Simulation summary

Task: estimate the DFT-r2SCAN result for the (231) surface of MnIr4 in I4/m.
Answer: electron work function 4.84 eV

Q: What does DFT-r2SCAN give for hexagonal AsRuZr?
A: The lowest antisite pair formation energy is 2.28 eV.